When a Ga atom occupying a Ge lattice site in ordered Ge0.2Si0.8C (space group I-4m2) (substituted fraction x = 1/5) is calculated with r²SCAN+D3(BJ) (remark: doubtful), the net spin moment of the cell is 0.459 μB and the largest spin moment on one atom is 0.019 μB.
We ran PBEsol on a Mg atom occupying a Fe lattice site in Al1 Fe1 La2 O6 (space group R-3) (substituted fraction x = 1/4) and found that its net spin moment of the cell is 4 μB and its largest spin moment on one atom is 1.149 μB.
We ran PBE on an Ag atom occupying a Cd lattice site in Cd1 Lu2 S4 (space group I4_1/amd) (substituted fraction x = 1/4) (remark: doubtful) and found that its net spin moment of the cell is 0.193 μB and its largest spin moment on one atom is 0.033 μB.
We ran PW91 on a neutral C vacancy (site 2 of 2) in Si4CGe3 (space group Pm) (32-atom cell) (remark: doubtful) and found that its net spin moment of the cell is 0.145 μB and its largest spin moment on one atom is 0.071 μB.
When a F atom occupying an O lattice site (site 3 of 3) in chromium trioxide (space group Ama2) (substituted fraction x = 1/24) is calculated with r²SCAN+rVV10, the net spin moment of the cell is 1 μB and the largest spin moment on one atom is 0.360 μB.
When a Pb atom occupying an In lattice site (site 2 of 3) in Al1 In3 N6 Sc2 (space group Pm) (substituted fraction x = 1/6) is calculated with mBJ (remark: doubtful), the net spin moment of the cell is 0.910 μB.
When a neutral O vacancy defect (site 2 of 2) in Ni1 O3 P1 (space group C2/m) (30-atom supercell) is calculated with LDA (remark: not the ground state), the net spin moment of the cell is 10 μB and the largest spin moment on one atom is 1.500 μB.
When a neutral Al antisite on the Sb site (next to 3 Al and 1 Ga) in Al3 As3 Ga2 Sb2 (space group P1) (30-atom supercell) is calculated with RPBE (remark: doubtful), the net spin moment of the cell is 0.147 μB and the largest spin moment on one atom is 0.012 μB.
We ran PBEsol on an As atom occupying a Si lattice site (site 1 of 3) in ordered Sn0.5Ge0.125Si0.375 (space group Pmm2) (16.7% As-doped) (remark: doubtful) and found that its net spin moment of the cell is 0.000 μB and its largest spin moment on one atom is 0.000 μB.
We ran r²SCAN+rVV10 on a neutral Au vacancy defect in Au1 Cu1 Fe2 Ni2 (space group Pm) (36-atom supercell) (remark: doubtful) and found that its net spin moment of the cell is 43.87 μB.
We ran vdW-DF-C09 on a neutral O vacancy defect (site 7 of 8) in ordered Zr0.25Ti0.75O2 (space group Cm) (36-atom supercell) (remark: doubtful) and found that its net spin moment of the cell is 0.314 μB and its largest spin moment on one atom is 0.134 μB.
When an Al atom occupying a Mg lattice site (site 1 of 3) in wadsleyite (magnesium orthosilicate) (space group Imma) (substituted fraction x = 1/8) is calculated with PBEsol, the net spin moment of the cell is 1.001 μB and the largest spin moment on one atom is 0.099 μB.
We ran PW91 on P substituting for Si in Ge7Si (space group P3m1) (1 in 4) (remark: doubtful) and found that its net spin moment of the cell is 0.025 μB and its largest spin moment on one atom is 0.005 μB.
When a neutral Si vacancy defect (site 3 of 3) in C6 Si5 Sn1 (space group R3) (24-atom supercell) is calculated with PBE+D3 (remark: doubtful: the moment doesn't fit the electron count, so bands are partly filled on this k-mesh), the net spin moment of the cell is 1.41 μB and the largest spin moment on one atom is 0.274 μB.
We ran PBE+D3(BJ) on an Au atom occupying a Cu lattice site in tolbachite (copper(II) chloride) (space group C2/m) (8.33% Au-doped) (remark: doubtful: the moment doesn't fit the electron count, so bands are partly filled on this k-mesh) and found that its net spin moment of the cell is 8.717 μB and its largest spin moment on one atom is 0.486 μB.
When a Sc atom occupying a Mo lattice site (site 2 of 4) in ordered MoS0.75Se1.25 (space group P3m1) (substituted fraction x = 1/12) is calculated with PBEsol (remark: doubtful), the net spin moment of the cell is 0.169 μB and the largest spin moment on one atom is 0.066 μB.
When a Sb atom occupying a Se lattice site in zinc-blende beryllium selenide (space group F-43m) (substituted fraction x = 1/27) is calculated with PBE+D3(BJ) (remark: doubtful: the moment doesn't fit the electron count, so bands are partly filled on this k-mesh), the net spin moment of the cell is 0.778 μB and the largest spin moment on one atom is 0.096 μB.
We ran rSCAN on a Mn atom occupying a Zn lattice site (site 4 of 4) in ordered Mg0.2Zn0.8O (space group R3m) (substituted fraction x = 1/12) and found that its net spin moment of the cell is 5 μB and its largest spin moment on one atom is 4.412 μB.
When a Hf atom occupying an Y lattice site (site 1 of 2) in Al1 Ga1 O6 Y2 (space group R3) (substituted fraction x = 1/8) is calculated with mBJ, the net spin moment of the cell is 1 μB and the largest spin moment on one atom is 0.370 μB.
We ran r2SCAN on a Pb atom occupying a Pt lattice site in Fe6 Pd1 Pt1 (space group P4/mmm) (substituted fraction x = 1/4) (remark: doubtful) and found that its net spin moment of the cell is 72.48 μB.
We ran vdW-DF-C09 on a neutral H interstitial in 2H-SiC (space group P63mc) (48-atom cell) and found that its net spin moment of the cell is 1 μB and its largest spin moment on one atom is 0.414 μB.
When Al substituting for Si in Ge3Si3N8 (space group P-6) (1 in 6) is calculated with r2SCAN (remark: doubtful: the moment doesn't fit the electron count, so bands are partly filled on this k-mesh), the net spin moment of the cell is 0.519 μB and the largest spin moment on one atom is 0.133 μB.
We ran r2SCAN on a neutral Ga vacancy in InGaP2 (space group P3m1) (36-atom cell) and found that its net spin moment of the cell is 1.066 μB and its largest spin moment on one atom is 0.121 μB.
We ran PBE on a Sb atom occupying a Si lattice site in ordered Sn0.375Si0.125Ge0.5 (space group P3m1) (substituted fraction x = 1/4) (remark: doubtful) and found that its net spin moment of the cell is 0.002 μB and its largest spin moment on one atom is 0.000 μB.
When an As atom occupying a Sn lattice site (site 3 of 4) in ordered Si0.5Sn0.5 (space group Pmm2) (25% As-doped) is calculated with LDA (remark: doubtful), the net spin moment of the cell is 0.005 μB and the largest spin moment on one atom is 0.002 μB.
When a Pb atom occupying a Sc lattice site in Ga1 O4 Sc1 Zn1 (space group R3m) (substituted fraction x = 1/4) is calculated with LDA (remark: doubtful), the net spin moment of the cell is 0.123 μB and the largest spin moment on one atom is 0.030 μB.
When an In atom occupying a Pb lattice site in O6 Pb2 Sc1 Ta1 (space group Amm2) (substituted fraction x = 1/8) is calculated with r²SCAN+rVV10, the net spin moment of the cell is 1 μB and the largest spin moment on one atom is 0.156 μB.
When a neutral Y vacancy defect in yttrium orthoaluminate (space group R32) (40-atom supercell) is calculated with PBE, the net spin moment of the cell is 3 μB and the largest spin moment on one atom is 0.377 μB.
When a C atom occupying a N lattice site (site 4 of 4) in ordered Ga0.25Al0.75N (space group P3m1) (+3% equibiaxial strain parallel to (0001), C doping level 25%) is calculated with RPBE (remark: doubtful), the net spin moment of the cell is 0.234 μB and the largest spin moment on one atom is 0.134 μB.
We ran PBEsol on a Se atom occupying an I lattice site (2-fold site) in Ag2 I3 Tl1 (space group Cmcm) (substituted fraction x = 1/12) and found that its net spin moment of the cell is 1 μB and its largest spin moment on one atom is 0.252 μB.
When a neutral Ti antisite on the Mg site in a sheet of magnesium titanate (30-atom supercell) is calculated with r²SCAN+D3(BJ)-ATM, the net spin moment of the cell is 2 μB and the largest spin moment on one atom is 0.539 μB.
We ran PBEsol on a Fe atom occupying a Mn lattice site in cubic perovskite rubidium manganese fluoride (substituted fraction x = 1/8) and found that its net spin moment of the cell is 1 μB and its largest spin moment on one atom is 4.376 μB.